First-principles data

r2SCAN+SOC predicts that monoclinic La3Ga2Ge4(001) (space group C2/m, monoclinic) (8.5 Å film) has a work function of 3.93 eV.